First-principles data

Calculations on rhombohedral BaMgC₂O₆ [R-3, No. 148] with r2SCAN meta-GGA yield a min. optical phonon freq. at Γ (imag. as negative) of 54.80 cm^-1.

Calculations on orthorhombic Zr₂TiNb₆ [Fmmm, No. 69] (pressurized to 6 GPa) with DFT (PBEsol) yield a min. optical phonon freq. at Γ (imag. as negative) of 98.78 cm^-1.

With r2SCAN meta-GGA, we obtain for orthorhombic HfO₂ [Pmn2₁, No. 31] a min. optical phonon freq. at Γ (imag. as negative) of 117.1 cm^-1, an ε∞ (isotropic average) of 4.690 and a directionally averaged long-wavelength refractive index of 2.166. As measured, HfO2 (phase not stated) has an electronic permittivity of 4 (from refractive index squared) and a refractive index of 1.95 (infrared).

Calculations on cubic ordered Sr₀.₅Ca₀.₅Cd [Fm-3m, No. 225] (cell parameters taken from SrCaAg₂) with optPBE-vdW yield a min. optical phonon freq. at Γ (imag. as negative) of 73.25 cm^-1.

Calculations on hexagonal In₂O₃ [P6₃/mmc, No. 194] with BLYP yield a min. optical phonon freq. at Γ (imag. as negative) of 63.17 cm^-1.

Calculations on trigonal Ti₂ZrS₄Se₂ [P3m1, No. 156] (under biaxial strain of -1% in the (0001) plane) with r²SCAN+D3(BJ) yield a min. optical phonon freq. at Γ (imag. as negative) of 26.46 cm^-1.

With DFT (PBEsol), we obtain for tetragonal CdHg₂ZnS₄ [I-42m, No. 121] a min. optical phonon freq. at Γ (imag. as negative) of 33.68 cm^-1.

Calculations on zircon-type YVO₄ ([001], [100] shear strain component = +1.5%) with HISS+SOC yield a min. optical phonon freq. at Γ (imag. as negative) of 107.5 cm^-1.

With HSE06 hybrid DFT, we obtain for rhombohedral Ba₂PdLi [R3m, No. 160] (remark: doubtful: differences from other cells or methods may come from unequal k-meshes, smearings or other settings) a min. optical phonon freq. at Γ (imag. as negative) of 45.18 cm^-1.

Calculations on trigonal InSiTe₃ [P-31m, No. 162] (under biaxial strain of +2.4% in the (0001) plane) with MACE-MPA-0+D3(BJ) (machine-learned potential) yield a min. optical phonon freq. at Γ (imag. as negative) of 30.91 cm^-1.

Calculations on rhombohedral Al₄PAs₂Sb [R3m, No. 160] (pressurized to 1.5 GPa) with DFT (PBEsol) yield a min. optical phonon freq. at Γ (imag. as negative) of 45.36 cm^-1, a directionally averaged lattice thermal conductivity κL at 300 K of 24.16 W/(m K), a phonon thermal conductivity perpendicular to the c-axis at 300 K of 29.11 W/(m K) and an orientation-averaged phonon thermal conductivity at 300 K for isotopically pure material of 24.33 W/(m K).

Calculations on orthorhombic BaTiF₆ [Cmme, No. 67] with r²SCAN+D3(BJ) yield a min. optical phonon freq. at Γ (imag. as negative) of -73.22 cm^-1, an ε∞ (isotropic average) of 2.776 and a directionally averaged long-wavelength refractive index of 1.666.

With DFT (PBEsol), we obtain for Sr2AlNbO6 [Fm-3m] (+0.5% biaxial strain in the (110) plane) a min. optical phonon freq. at Γ (imag. as negative) of -51.30 cm^-1, an ε∞ (isotropic average) of 4.639 and a directionally averaged long-wavelength refractive index of 2.154.

Calculations on trigonal GaAl₃AsBi₃ [P3m1, No. 156] (cell parameters taken from GaAl₃AsSb₃) with r2SCAN meta-GGA yield a min. optical phonon freq. at Γ (imag. as negative) of 25.21 cm^-1.

With DFT (PBEsol), we obtain for tetragonal Nb₃MoRu₂ [P4/mmm, No. 123] a min. optical phonon freq. at Γ (imag. as negative) of 89.50 cm^-1.

Calculations on tetragonal IrCoNi₂Si₂ [P4mm, No. 99] with r2SCAN meta-GGA (remark: doubtful: the run may have ended in a false, metastable or unconverged electronic or spin state) yield a min. optical phonon freq. at Γ (imag. as negative) of -481.4 cm^-1.